First-principles data

| Formula | System | Method | Remark | ΔE_uptake of the ligand [eV] |
|---|---|---|---|---|
| MgF2(110) surface | reaction Mg* + F* + HCl(g) → MgCl* + HF(g) at a top Mg atom (originally bonded to 5 F), 1.58 nm² supercell | r2SCAN+rVV10 | not checked against measurements; a state may be metastable | 0.85 |
| LaF3(0001) | reaction La* + F* + HBr(g) → LaBr* + HF(g) at a top La atom (originally bonded to 9 F), 1.33 nm² cell | rev-vdW-DF2//r2SCAN+rVV10 | not checked against measurements | -0.14 |
| ZrO2(-111) (monoclinic, fluorinated surface, 18.0 F/nm²) | reaction Zr* + F* + SiH4(g) → ZrH* + SiH3F(g) at a top Zr atom (originally bonded to already come out onto the surface, 6.4 Å from its site, and has 6 F), 1.33 nm² supercell with the surface rebuilt | RPBE//r2SCAN+rVV10 | not checked against measurements; includes a rearrangement of the surface; the surface has many rebuilt forms, and lower ones may exist; the surface is metastable, as it has a lower form | 2.53 |
| fluorine-terminated bixbyite-type In2O3(111) with a F surface density of 3.4 nm⁻² | reaction In(C2H5)* + F* + Zn(C2H5)2(g) → In(C2H5)2* + ZnF(C2H5)(g) at a top In atom (originally bonded to 3 O and 3 F), 1.78 nm² supercell | HSE06-D3(BJ)//r2SCAN+rVV10 | not checked against measurements; a state may be metastable | 1.80 |
| InF3(01-12) surface | reaction In* + F* + SiI4(g) → InI* + SiFI3(g) at a top In atom (originally bonded to 6 F), 1.17 nm² supercell | RPBE//r2SCAN+rVV10 | not checked against measurements | -0.93 |
| amorphous HfO2 with 6.7 F per nm² | reaction Hf(NMe2)2* + F* + HNMe2(g) → Hf(NMe2)3* + HF(g) at a top Hf atom (originally bonded to 5 F and 1 O), 1.19 nm² cell | HSE06-D3(BJ)//r2SCAN+rVV10 | not checked against measurements; one patch of a glass that a learned potential made; the surface is metastable, as it has a lower form | 1.26 |
| ZrO2(-111) (monoclinic, fluorinated surface, 18.0 F/nm²) | reaction Zr(acac)2* + F* + Hacac(g) → Zr(acac)3* + HF(g) at a top Zr atom (originally bonded to already come out onto the surface, 6.4 Å from its site, and has 6 F), 1.33 nm² supercell with the surface rebuilt | r2SCAN+rVV10 | not checked against measurements; crowded by its periodic images; includes a rearrangement of the surface; the surface has many rebuilt forms, and lower ones may exist; the surface is metastable, as it has a lower form | 0.04 |
| bare β-Ga2O3(010) | reaction Ga(CF3COO)* + CF3COOH(g) → Ga(CF3COO)2* + H* (on O) at a top Ga atom (originally bonded to 3 O), 1.37 nm² cell | RPBE//r2SCAN+rVV10 | not checked against measurements; a state may be metastable; the surface is metastable, as it has a lower form | -1.57 |